BaSbAs2 in No. 12, substitutional lead on the antimony site, 1 in 8
functional: r2SCAN
lattice constant a: 10.41 Å
lattice constant b: 7.998 Å
lattice constant c: 6.321 Å
mean distance from the doped site to its 3 nearest neighbours: 2.837 Å
change in volume per atom: 0.027 %

InSbS in No. 8, nanosheet, 1 layer
functional: r2SCAN+D3(BJ)
remark: doubtful
electron affinity: 5.3 eV

Fe5Co in No. 10
functional: TM
density of states within about 0.4 eV of the Fermi level: 0.739 states/eV per atom
spin polarisation near the Fermi level: 1.15 %
largest spin moment on one atom: 2.629 μB

ThZrTiO6 in No. 8, (010) facet, 3.9 Å film
functional: r2SCAN
electron affinity: 2.8 eV

TaV2SnS8 in No. 10, substitutional gallium on the vanadium site (site 2 of 2), 1 in 4
functional: r2SCAN+D3(BJ)
density of states within about 0.4 eV of the Fermi level: 0.303 states/eV per atom
spin polarisation near the Fermi level: 74.27 %
net spin moment of the cell: 3.971 μB
largest spin moment on one atom: 1.600 μB

CuSbSnS4 in No. 74, substitutional lead on the antimony site, 1 in 4
functional: MGGAC
density of states within about 0.4 eV of the Fermi level: 0.218 states/eV per atom

MnP-type IrSi in No. 62, (010) facet, 4.9 Å film
functional: PBEsol
density of states within about 0.2 eV of the Fermi level: 0.489 states/eV per atom

GaAl3As4 in Pmm2, Be substituting for Al (site 1 of 2), 1 in 12
functional: HSE06
calculated widest gap near the Fermi level: 1.964 eV
calculated gap between filled and empty levels: 0.000 eV
experiment: undoped Ga0.25Al0.75As (alloy, F-43m): band gap 2.0 eV (300 K, indirect, Schottky barrier photoresponse)

Ca4Ag3Bi in R-3m
functional: PBEsol
density of states within about 0.4 eV of the Fermi level: 0.538 states/eV per atom

MgLa2 in No. 63, (100) facet, 5.7 Å film
functional: HSE12s
calculated band gap: 0.0 eV

Ta2Mo3 in No. 123
functional: MACE-MPA-0 (machine-learned potential)
volume: 17 Å³ per atom

Pt3Pd2 in No. 139
functional: HSE06
calculated band gap: 0.0 eV